DFT results

| crystal | symmetry | functional | hole effective mass mh* harmonically averaged over directions [m_e] |
|---|---|---|---|
| Mo₂Se₃Te | Imm2 | vdW-DF2 | 1.129 |